First-principles data

WC gives a (10-10)-oriented surface of PdYZn (space group P-62m, #189) (film thickness 12.5 Å) a work function of 2.67 eV. DFT (LDA) predicts that FeGe (space group Pm-3m) (remark: doubtful) has a density of states within about 0.4 eV of the Fermi level of 0.606 states/eV per atom. r2SCAN+SOC gives a neutral W vacancy in WMo3 (space group Pm-3n) (32-atom cell, W-rich) (remark: doubtful: it includes the strain energy of another functional's geometry) a formation energy of 3.33 eV. PET-OMat-S (machine-learned potential) gives Ge4Ni2Pt (space group R-3m, #166) a formation energy of -0.30 eV per atom. DFT-PBEsol predicts that the (100) surface of Ta5Co (space group Cmmm) (9.1 Å film) has a work function of 4.66 eV. DFT-r2SCAN predicts that the (100) surface of CaAu4Cd2 (space group I4/mmm) (10.6 Å film) (remark: doubtful) has a density of states within about 0.2 eV of the Fermi level of 0.370 states/eV per atom. DFT-PBEsol gives a (100)-oriented surface of CdS2Zn (space group Pmn21, #31) (film thickness 3.9 Å) a surface energy of 0.35 J/m². DFT-r2SCAN gives Cu2Mg2Sn2Sr (space group R-3m, #166) a lattice constant a of 4.531 Å and a lattice constant c of 26.64 Å. DFT-HSE06 predicts that Al3Ru4W (space group I4/mmm, #139) has a density of states within about 0.4 eV of the Fermi level of 0.216 states/eV per atom. GW (G0W0@HSE06) gives a Pb_In center in InLa2O6Sc (space group P21/c, #14) (1 of 4 replaced) (remark: doubtful) a calculated widest gap near the Fermi level of 2.459 eV. DFT-PBEsol gives a (101) slab of GeTh2 (around 12 Å in thickness) a calculated band gap of 0.00 eV. DFT-r2SCAN predicts that a K_Sr center in SrV2O6 (strontium metavanadate) (space group C2/m, #12) (1 of 6 replaced) has a lattice constant a of 9.311 Å, a lattice constant b of 3.636 Å, a lattice constant c of 7.415 Å, a mean distance from the doped site to its 6 nearest neighbours of 2.596 Å and a change in volume per atom of 0.903 %. HSEsol predicts that a (11-20)-oriented surface of Al2PSb (space group R3m, #160) (film thickness 8.2 Å) has an electron affinity of 4.12 eV. DFT-PBEsol gives AsFePtSbZr2 (space group Cc, #9) a volume of 18.8 Å³ per atom. HISS+SOC predicts that the (11-20) surface of ScAgTe2 (space group R3m) (6.3 Å film) has an electron affinity of 3.94 eV. DFT-HSE06 gives Al3Ga6InP10 (space group P1, #1) a mean distance from Al to its 4 nearest neighbours of 2.370 Å. DFT-HSE06 predicts that Rb substituting for K (site 1 of 2) in K2PbZrSe4 (space group P2/m) (1 in 8) has a calculated widest gap near the Fermi level of 1.028 eV and a calculated gap between filled and empty levels of 1.028 eV. SevenNet-0 (machine-learned potential) predicts that a Vac_S^{0} center (site 1 of 4) in Mo2S8TaV (space group P-6m2, #187) (36-atom cell, μi = μi(pure element)) (remark: doubtful: it includes the strain energy of another functional's geometry) has a formation energy of 2.40 eV. DFT-PBEsol predicts that a V_Sc^{0} center in Al2In3N8Sc3 (space group P3m1, #156) (32-atom cell, μi = μi(pure element)) has a formation energy of 9.70 eV. DFT-PBEsol gives Ag4Lu (space group I4/m, #87) a density of states within about 0.2 eV of the Fermi level of 0.309 states/eV per atom. PBEsol+D3 gives a Si_As center in As2BaCa (space group P-6m2, #187) (1 of 16 replaced) (remark: doubtful: the moment doesn't fit the electron count, so bands are partly filled on this k-mesh) a net spin moment of the cell of 0.889 μB and a largest spin moment on one atom of 0.348 μB. DFT-r2SCAN predicts that Ti3Nb3Rh4Cu4Al2 (space group Fmm2) has a formation energy of -0.35 eV per atom. LAK predicts that a Zr_Cr^{0} center in cubic Laves phase Cr2Zr (24-atom simulation cell, Cr-rich chemical potentials) (remark: doubtful: it includes the strain energy of another functional's geometry) has a formation energy of 0.34 eV. DFT-PBEsol predicts that a (100) slab of Ge2IrLaMg (approximately 12 Å thick, with Sc on the outermost La sites) has a mean distance to the nearest neighbour of 2.600 Å, a height between the outermost atoms of 10.97 Å and a distance from a replaced site to the nearest atom of the rest of the film of 2.860 Å. BLYP gives a (100)-oriented surface of CoFeRh2 (space group I-4m2, #119) (film thickness 7.3 Å) a magnetic moment of 1.32 μB per atom. DFT-HSE06 gives a Nb_V center in Sr2V2O7 (strontium pyrovanadate) (space group C2/m, #12) (1 of 6 replaced) (remark: doubtful: two programs disagree under PBEsol) a substitution energy of -0.47 eV. DFT-PBEsol predicts that an Al_Si center (next to 1 Mo, 5 Si and 4 W) in HfMoSi8W2 (space group Fmmm, #69) (1 of 16 replaced) has a density of states within about 0.4 eV of the Fermi level of 0.315 states/eV per atom. DFT-r2SCAN gives Ti2VN3 (space group P21/m) a density of states within about 0.4 eV of the Fermi level of 0.491 states/eV per atom. DFT (LDA) gives H2InCl5 (space group P1) a hole mass (harmonic mean over directions) of 1.738 m_e. DFT (LDA) gives a (100)-oriented surface of BeBr4Cu2 (space group I-42m, #121) (film thickness 8.4 Å) an ionization energy of 5.97 eV. r2SCAN+rVV10 gives a Cr_Ca center in scheelite-type calcium molybdate (space group I41/a, #88) (1 of 4 replaced) a net spin moment of the cell of 4 μB and a largest spin moment on one atom of 3.241 μB. DFT-HSE06 predicts that an Ag_Cu center (site 2 of 2) in Cu2I3 (space group Cc, #9) (1 of 12 replaced) has a density of states within about 0.4 eV of the Fermi level of 0.717 states/eV per atom.